Q: What does DD-PBE0 on HSE06 geometries give for Ge on Ga's site next to interstitial F in wurtzite GaN (P63mc) (charge +1, spin 1/2, about C1 symmetry, nucleus: Ga with 4 N at 1.94 to 1.96 Å, 1.95 Å from the atom with the most spin) (remark: this charge is never the stable one)?
A: The CQ(⁶⁹Ga) is 17.1 MHz and the atomic spin population (Voronoi partitioning) is -0.006 electrons.